Calculated properties

Experiment gives Fe2C (ε) a saturation moment per atom of 1.15 μB. When Fe2C (Pnnm) is calculated with DFT-HSE06, the magnetic moment per atom is 1.53 Bohr magnetons per atom.
We ran DFT-PBEsol on CsMnBr3 (P63/mmc) (remark: not the ground state) and found that its magnetic moment per atom is 1.00 Bohr magnetons per atom.
We ran DFT-HSE06 on CoPdMn2 (R-3m, rhombohedral) and found that its magnetic moment per atom is 2.67 Bohr magnetons per atom.
When Mg2RuIrZn2 (Amm2, orthorhombic) (1/1 SL) is calculated with DFT-PBEsol, the magnetic moment per atom is 0.08 Bohr magnetons per atom.
We ran rev-vdW-DF2 on MnPtSe2S2 (Cm, monoclinic) (1/1 SL) and found that its magnetic moment per atom is 0.46 Bohr magnetons per atom.
When Cr2P (Fm-3m, cubic) is calculated with DFT-PBEsol, the magnetic moment per atom is 1.13 Bohr magnetons per atom.
When ordered CrRuFeIn0.5Ga0.5 (P-4m2, tetragonal) (1/1 SL) is calculated with N12, the magnetic moment per atom is 0.27 Bohr magnetons per atom.
When LuHfMnNi2 (Pmmm, orthorhombic) (1/1 SL) is calculated with DFT-r2SCAN, the magnetic moment per atom is 0.73 Bohr magnetons per atom.